r2SCAN meta-GGA predicts that a Ga atom (bonded to 4 O; 3.95 Å from the defect) at interstitial H (charge -1; as a hydroxyl; nearest metals Ga at 2.4 Å, Zn at 2.5 Å, In at 2.5 Å, Zn at 3.0 Å and In at 3.0 Å) in reduced-density amorphous InGaZnO4 (ρ = 4.75 g cm⁻³) (remark: not checked against measurements; a learned potential made the glass; it may ionize in a larger cell; metals trap two of the electrons, and in HSE06 such forms are almost never as stable as charge +1; without the cell's charged background, about 0.2 eV higher per unit of positive charge; with the core hole its sign may differ) has an initial-state Ga 1s binding-energy shift (relative to its element's mean in the defect-free film) of 0.32 eV and an initial-state Ga 1s binding-energy shift (relative to the same atom without the defect) of -0.13 eV.